O vacancy close to the Si(110)/SiO₂ interface, d = 0.2 Å from interface 1 into a-SiO₂, local coordination 2 × Si by HSE06 hybrid DFT (remark: one site in one model; one charge is only metastable; not converged with the cell's size; this method missed its lab check) => thermodynamic charge-state transition energy (+2/+1) from the top of the silicon valence band -0.09 eV, distance of the (+2/+1) trap level below E_C of Si 1.21 eV, +2/+1 CTL referenced to the VBM of amorphous SiO₂ 3.45 eV, separation between the amorphous SiO₂ conduction-band edge and the +2/+1 trap level, E_C − E_t 4.03 eV, thermodynamic charge-state transition energy (+2/0) from the top of the silicon valence band -0.85 eV, distance of the (+2/0) trap level below E_C of Si 1.98 eV